Calculated properties

crystal & case & theory & remark & quadrupole coupling C_Q of ¹⁷O [MHz] & field-gradient asymmetry η \\
\hline
InGaZnO$_4$ in a low-density amorphous state at 4.75 g/cm³ & O atom (of a hydroxyl; neighbours Ga at 2.04 Å (which has 5 O), In at 2.26 Å (5 O), In at 2.42 Å (6 O); H at 0.976 Å; 0.98 Å from the defect) at interstitial H (charge +1; as a hydroxyl; nearest metals Ga at 2.5 Å, In at 2.8 Å, In at 2.9 Å, In at 3.0 Å and In at 3.0 Å) & LAK on r2SCAN geometries & such values missed their lab check; a learned potential made the glass; includes a lasting rearrangement of the glass & -5.61 & 0.38 \\